DFT results

| formula | system | method | remark | Ir 4f7/2 core-level binding energy relative to EF (calibrated against one experimental peak) [eV] | EB(Ir 4f7/2) − EB(substrate Ir 4f7/2) [eV] |
|---|---|---|---|---|---|
| pristine iridium (111) substrate | surface Ir atom (bonded to 9 Ir, and to C of the adsorbate; 0.1 Å above the adsorbate-free surface's top heavy atom; one of 3 alike) beside intact adsorbed HfCp(NMe2)3, surface coverage 0.98 nm⁻² | RPBE ΔSCF on r2SCAN+rVV10 geometries | its lab check passed, but had no case like this; partly dissociated, with a bond stretched by over 18% | 60.49 | -0.32 |